orthorhombic N3NbTi2 [Immm, No. 71], (010) face, 6.5 Å thin film by RPBE → density of states within about 0.2 eV of the Fermi energy 0.426 states/eV per atom